Simulation summary

Within HSE, Pt in an interstitial position in Ge (charge-neutral) (remark: from a small supercell, whose images affect the defect strongly; rough, as an atom is too loosely held to be harmonic) is found to have a stretching force constant between platinum and each of its 6 nearest germanium atoms of 4.9 eV/Å².